Calculated properties

NaZnInCl6 (P-31c); r²SCAN+rVV10 shifted to the HSE06 gap; refractive index in the long-wavelength limit: 1.79; ε_∞: 3.20; refractive index at a wavelength of 589 nm: 1.82; long-wavelength refractive-index anisotropy: 0.024; birefringence (λ = 589 nm): 0.026; constringence: 39
orthorhombic SnNiMgO4 (Imma, orthorhombic); r²SCAN+U shifted to the HSE06 gap; refractive index in the long-wavelength limit: 1.87; ε_∞: 3.49; refractive index at a wavelength of 589 nm: 1.90; long-wavelength refractive-index anisotropy: 0.029; birefringence (λ = 589 nm): 0.030; constringence: 37